CdZnS2 (space group Pmc21), (110) surface, 3.4 Å film | HISS | calculated smallest direct gap 3.840 eV
monoclinic NaO2Cl (space group #15), (010) slab, 12.9 Å thick layer | GGA-PBEsol | calculated smallest direct gap 2.314 eV
tetragonal Cs2TiBr5I (space group #107), (100) slab, 11.5 Å thick layer | HSE | calculated smallest direct gap 2.432 eV
trigonal Pd3V2S8 (space group #164) | GW (G₀W₀@r²SCAN) | calculated smallest direct gap 2.450 eV
Al5PAsSb3 (space group Imm2), (010) surface, 4.2 Å film | HSE12 | calculated smallest direct gap 1.988 eV
MgZnS2 (space group P3m1), (11-20) surface, 9.7 Å film | r²SCAN+rVV10 | calculated smallest direct gap 3.409 eV
K2Se5 (space group C2/m), (010) surface, 12.4 Å film | HSE | calculated smallest direct gap 1.586 eV
t-Te, (0001) slab, 11.9 Å thick layer | HSEsol | calculated smallest direct gap 0.750 eV; vs lab value: bulk Te (P3121): band gap = 0.34 eV (crystalline Te)